First-principles data

- clean Cu(100), ordered monolayer of the thiol C11H24OS (R-SH → RS* + ½ H2, R = 11-hydroxyundecyl), 3.94 molecules per nm², 1 per cell: rev-vdW-DF2 (remark: not checked against measurements) WF of the uncoated surface 4.84 eV
- clean Mo(110), ordered monolayer of the carboxylic acid C12H24O3 (R-COOH → RCOO* + ½ H2, R = 11-hydroxyundecyl), 3.58 molecules per nm², 1 per cell: rev-vdW-DF2 (remark: not checked against measurements) WF of the uncoated surface 4.86 eV
- bare W(110), ordered monolayer of the thiol C4H10S (R-SH → RS* + ½ H2, R = butyl), 4.72 molecules per nm², 1 per cell: optB88-vdW on rev-vdW-DF2 geometries (remark: not checked against measurements; noisy by about 0.05 eV) WF of the uncoated surface 5.07 eV